Simulation summary

| formula | space group | method | calculated smallest direct gap [eV] |
|---|---|---|---|
| In2Ni4Ti4SbAs | I-4, no. 82 | DFT-PBEsol | 0.473 |